Crystal & Space group & Case & Theory & Result & observed \\
\hline
ReLiN$_2$ & #160 & - & r2SCAN & ρ$_{calc}$ 9.98 g cm⁻³; E$_{compound}$ − E$_{competing}$ phases -235 meV/atom; E$_{coh}$ per atom 5.34 eV atom⁻¹ & - \\
HfPbBa$_2$O$_6$ & #225 & - & r2SCAN & ρ$_{calc}$ 8.31 g cm⁻³; E$_{coh}$ per atom 5.82 eV atom⁻¹ & - \\
PbIn & #123 & - & r2SCAN & ρ$_{calc}$ 9.25 g cm⁻³; E$_{coh}$ per atom 2.59 eV atom⁻¹; electronic density of states at the Fermi level N(E$_F$) 0.48 per eV per atom & - \\
Hf$_3$Ac$_2$O$_9$ & #165 & - & r2SCAN & ρ$_{calc}$ 9.04 g cm⁻³; E$_{compound}$ − E$_{competing}$ phases 51 meV/atom; E$_{coh}$ per atom 7.45 eV atom⁻¹ & - \\
Cs2NaPS4 & C2 & - & r2SCAN+rVV10 & ρ$_{calc}$ 2.92 g cm⁻³; E$_{coh}$ per atom 3.46 eV atom⁻¹ & - \\
TaKOCl$_3$ & #10 & - & r2SCAN & ρ$_{calc}$ 3.71 g cm⁻³; E$_{coh}$ per atom 4.74 eV atom⁻¹ & - \\
Au$_4$BaNa & #191 & - & r2SCAN & ρ$_{calc}$ 10.72 g cm⁻³; E$_{compound}$ − E$_{competing}$ phases 51 meV/atom; E$_{coh}$ per atom 3.35 eV atom⁻¹; electronic density of states at the Fermi level N(E$_F$) 0.24 per eV per atom & - \\
MgAgCl$_3$ & #148 & - & vdW-DF3-opt2 & ρ$_{calc}$ 3.62 g cm⁻³; E$_{compound}$ − E$_{competing}$ phases 15 meV/atom & - \\
Tl$_3$Hg$_2$TmNa$_2$ & #63 & - & r2SCAN & ρ$_{calc}$ 10.00 g cm⁻³; electronic density of states at the Fermi level N(E$_F$) 0.419 per eV per atom & - \\
B3 calcia & - & - & r2SCAN & ρ$_{calc}$ 2.63 g cm⁻³; E$_{coh}$ per atom 5.43 eV atom⁻¹ & CaO (Fm-3m): density = 3.32 g/cm³ (293 K, approximate), cohesive energy = 1062.1 kJ/mol (atomization enthalpy from thermochemical formation enthalpies) \\
Pt$_2$Mg$_2$Sr & #139 & - & r2SCAN & ρ$_{calc}$ 8.10 g cm⁻³; E$_{compound}$ − E$_{competing}$ phases -11 meV/atom; E$_{coh}$ per atom 4.17 eV atom⁻¹; electronic density of states at the Fermi level N(E$_F$) 0.36 per eV per atom & - \\
defect chalcopyrite cadmium indium telluride & - & - & rev-vdW-DF2 & ρ$_{calc}$ 5.69 g cm⁻³; E$_{compound}$ − E$_{competing}$ phases -17 meV/atom & density = 5.9 g/cm³ (defect chalcopyrite) \\
RuNbP & #62 & - & r2SCAN & ρ$_{calc}$ 8.84 g cm⁻³; E$_{coh}$ per atom 6.30 eV atom⁻¹; electronic density of states at the Fermi level N(E$_F$) 0.224 per eV per atom & - \\
Sc$_2$GaO$_6$B & #11 & - & PBEsol & ρ$_{calc}$ 3.87 g cm⁻³ & - \\
NbMo2 & I4/mmm & - & PBEsol & ρ$_{calc}$ 9.85 g cm⁻³; electronic density of states at the Fermi level N(E$_F$) 0.51 per eV per atom & - \\
Ti$_2$MgCaO$_6$ & #11 & - & r2SCAN & ρ$_{calc}$ 4.03 g cm⁻³; E$_{compound}$ − E$_{competing}$ phases 59 meV/atom; E$_{coh}$ per atom 6.31 eV atom⁻¹ & - \\
alpha-magnesium diphosphate & - & - & r2SCAN & ρ$_{calc}$ 3.09 g cm⁻³; E$_{compound}$ − E$_{competing}$ phases -24 meV/atom; E$_{coh}$ per atom 5.51 eV atom⁻¹ & density = 3.058 g/cm³ (monoclinic) \\
BiLaO$_2$Te & #12 & - & r2SCAN+rVV10 & ρ$_{calc}$ 8.04 g cm⁻³; E$_{compound}$ − E$_{competing}$ phases 19 meV/atom; E$_{coh}$ per atom 5.17 eV atom⁻¹ & - \\
Nb$_3$ScO$_6$ & #182 & - & r2SCAN & ρ$_{calc}$ 5.87 g cm⁻³; E$_{compound}$ − E$_{competing}$ phases -42 meV/atom; E$_{coh}$ per atom 6.98 eV atom⁻¹ & - \\
SnMgK$_2$Se$_4$ & #121 & - & r2SCAN+rVV10 & ρ$_{calc}$ 4.06 g cm⁻³; E$_{compound}$ − E$_{competing}$ phases -22 meV/atom; E$_{coh}$ per atom 3.42 eV atom⁻¹ & - \\
K2Li3InO4 & P-1 & - & r2SCAN & ρ$_{calc}$ 3.46 g cm⁻³; E$_{compound}$ − E$_{competing}$ phases 20 meV/atom; E$_{coh}$ per atom 3.81 eV atom⁻¹ & - \\
IrCeSi$_2$ & #63 & - & r2SCAN & ρ$_{calc}$ 8.70 g cm⁻³; E$_{coh}$ per atom 6.11 eV atom⁻¹; electronic density of states at the Fermi level N(E$_F$) 0.901 per eV per atom & - \\
tetragonal yttrium disilicide & - & - & PBEsol & ρ$_{calc}$ 4.30 g cm⁻³; electronic density of states at the Fermi level N(E$_F$) 0.45 per eV per atom & density = 4.39 g/cm³ (tetragonal, theoretical density) \\
MgKSb & #129 & - & r2SCAN+rVV10 & ρ$_{calc}$ 3.27 g cm⁻³; E$_{coh}$ per atom 2.59 eV atom⁻¹ & - \\
In$_4$Hg$_7$ & #123 & - & r2SCAN & ρ$_{calc}$ 10.57 g cm⁻³; E$_{coh}$ per atom 1.14 eV atom⁻¹; electronic density of states at the Fermi level N(E$_F$) 0.404 per eV per atom & - \\
RuZrLiH$_6$ & #216 & - & r2SCAN & ρ$_{calc}$ 4.78 g cm⁻³; E$_{compound}$ − E$_{competing}$ phases 12 meV/atom; E$_{coh}$ per atom 3.45 eV atom⁻¹; electronic density of states at the Fermi level N(E$_F$) 0.39 per eV per atom & - \\
Al$_3$PdLa & #107 & - & r2SCAN & ρ$_{calc}$ 5.30 g cm⁻³; E$_{compound}$ − E$_{competing}$ phases -16 meV/atom; E$_{coh}$ per atom 4.51 eV atom⁻¹; electronic density of states at the Fermi level N(E$_F$) 0.47 per eV per atom & - \\
GaNaCs$_2$P$_2$ & #72 & - & r2SCAN+rVV10 & ρ$_{calc}$ 4.07 g cm⁻³; E$_{compound}$ − E$_{competing}$ phases -47 meV/atom; E$_{coh}$ per atom 2.76 eV atom⁻¹ & GaNaCs2P2 (phase not stated): density = 4.01 g/cm³ (orthorhombic, X-ray density) \\
Hg$_2$SiO$_4$ & #70 & - & r2SCAN+rVV10 & ρ$_{calc}$ 8.49 g cm⁻³; E$_{compound}$ − E$_{competing}$ phases 11 meV/atom; E$_{coh}$ per atom 4.08 eV atom⁻¹ & - \\
RhLiH$_2$ & #166 & - & r2SCAN & ρ$_{calc}$ 5.74 g cm⁻³; E$_{compound}$ − E$_{competing}$ phases 81 meV/atom; E$_{coh}$ per atom 3.24 eV atom⁻¹; electronic density of states at the Fermi level N(E$_F$) 0.25 per eV per atom & - \\
tantalum phosphide & #225 & no spin & r2SCAN & ρ$_{calc}$ 10.97 g cm⁻³; E$_{coh}$ per atom 6.15 eV atom⁻¹; electronic density of states at the Fermi level N(E$_F$) 0.651 per eV per atom & TaP (tetragonal, I41md): density = 11.15 g/cm³ (theoretical density) \\
CsGeF$_3$ & #160 & - & r2SCAN & ρ$_{calc}$ 4.09 g cm⁻³; E$_{compound}$ − E$_{competing}$ phases 98 meV/atom; E$_{coh}$ per atom 4.06 eV atom⁻¹ & - \\